Simulation summary

adsorbate-free Al(111), W atom (in Cl3W; bonded to 3 Cl, and to 6 Al of the surface) of the adsorbed product of the step WCl4* → WCl3* + Cl* (earlier: WCl5 dissociates at its bond to Cl), coverage 0.91 per nm² by PBEsol ΔSCF on r2SCAN+rVV10 geometries (remark: not checked against measurements; the product may have lower forms; less sure for a transition metal in a compound) => XPS chemical shift of W 4f7/2 vs. W bonded to 6 F in WF6(g) (adsorbate-free surface work function added) -10.29 eV
clean m-HfO2(001), W atom (bonded to 6 F, and to O of the surface) of intact adsorbed WF6, coverage 0.95 per nm² by PBEsol ΔSCF on r2SCAN+rVV10 geometries (remark: not checked against measurements; the surface is metastable, as it has a lower form; at best metastable, as a reacted form is lower; a bond of the surface opens; less sure, as electrons probably drifted into a level that the hole pulls down; less sure for a transition metal in a compound) => XPS chemical shift of W 4f7/2 vs. W bonded to 6 F in WF6(g) -2.47 eV